{"compound": "Ba₂Pd₁₇ (112̄3)", "space_group": "R3̄m", "method": "DFT (r2SCAN)", "surface energy [J/m2]": 1.33}
{"compound": "Sc₈Ni₂Ru (511̄)", "space_group": "C2/m", "system": "NSP calculation", "method": "DFT (r2SCAN)", "work function [eV]": 3.66}
{"compound": "TbDyC₄", "space_group": "C2/m", "method": "DFT (r2SCAN)", "remark": "4f levels left out", "theoretical band gap [eV]": 0.00}
{"compound": "Mg₂Pd", "space_group": "Fd3̄m", "method": "DFT (r2SCAN)", "energy of formation [eV/atom]": -0.53}
{"compound": "BeZnGe₂As₄", "space_group": "I4̄2m", "system": "B_Be", "method": "a hydrogen-like model (on r2SCAN's band mass)", "remark": "a hydrogen-like estimate", "defect's donor level, below the conduction-band bottom [eV]": 0.01, "defect's deepest level, from the nearer band edge [eV]": 0.01}
{"compound": "La3Pd2Cu9", "space_group": "Immm", "system": "(123) surface", "method": "DFT (r2SCAN)", "remark": "on (123), with the saddle 0.57 eV below the gas", "barrier to splitting gaseous H2S in r2SCAN [eV]": 0.00}
{"compound": "Mg3TaPt12", "space_group": "P4/mmm", "method": "DFT (r2SCAN)", "volume [Å³/atom]": 15.2}
{"compound": "ZnIn₂GeN₄", "space_group": "Pmn2₁", "method": "r2SCAN+rVV10", "volume [Å³/atom]": 13.3}
{"compound": "Cu24FeSn4W3S32", "space_group": "I-42m", "method": "DFT (r2SCAN)", "largest atomic moment [μB]": 3.22, "magnetisation [T]": 0.02, "size of the spin polarisation at Fermi level [%]": 71, "lead of parallel spins over the best other order [meV per magnetic atom]": 9}
{"compound": "Nd₂ZnSb₄", "space_group": "P4̄m2", "method": "r2SCAN+rVV10", "remark": "another defect is cheaper", "energy of the cheapest swap of two unlike atoms [eV]": 2.38}
{"compound": "Ga₂GeTe", "space_group": "I4̄2d", "system": "neutral V_Te", "method": "r2SCAN+rVV10", "change of the net moment by a vacancy [μB]": 0.00}
{"compound": "Cu₂CdGeTe₂S₂", "space_group": "C2", "method": "a search for surface states (r2SCAN+rVV10)", "remark": "a narrow gap among heavy atoms, without spin-orbit coupling", "theoretical reach of empty surface states into the gap [eV]": 0.00, "theoretical reach of filled surface states into the gap [eV]": 0.00, "theoretical part of the gap that surface states fill [eV]": 0.00}